DFT results

With HSE06 on r²SCAN geometries, we obtain for a Ga atom (bonded to 5 O; 3.53 Å from the defect) at an O vacancy (charge 0; the missing O was bonded to 1 In and 2 Ga; nearest metals In at 1.8 Å, Ga at 1.8 Å, Ga at 3.0 Å, Ga at 3.1 Å and Ga at 3.5 Å) in amorphous In-Ga oxide (In:Ga = 1:5) (remark: such values missed their lab check; a learned potential made the glass) a quadrupole coupling C_Q of ⁷¹Ga of 10.5 MHz.

Calculations on a Ga atom (bonded to 4 O; 3.90 Å from the defect) at interstitial H (charge -1; as H on metal; nearest metals Ga at 1.7 Å, Ga at 1.8 Å, Ga at 2.8 Å, Ga at 3.0 Å and Ga at 3.6 Å) in amorphous Ga-Zn oxide (Ga:Zn = 5:1) with HSE06 on r²SCAN geometries (remark: such values missed their lab check; a learned potential made the glass; usually not the lowest form at this charge; includes a lasting rearrangement of the glass) yield a quadrupole coupling C_Q of ⁷¹Ga of 26.6 MHz.